Computed values

PBEsol predicts that rhombohedral TaV₂MoSe₆ [No. 146] (under an applied pressure of 5 GPa) has a min. optical phonon freq. at Γ (imag. as negative) of 60.49 cm^-1.

MACE-MPA-0 (machine-learned potential) predicts that tetragonal LaY₂O₄I [No. 123] has a min. optical phonon freq. at Γ (imag. as negative) of -28.20 cm^-1.

HSE06 gives wurtzite magnesium telluride ((0001)-plane biaxial strain: -1.5%) a min. optical phonon freq. at Γ (imag. as negative) of 39.79 cm^-1.

rVV10 gives rhombohedral TlGaSSe [No. 160] a min. optical phonon freq. at Γ (imag. as negative) of 20.18 cm^-1.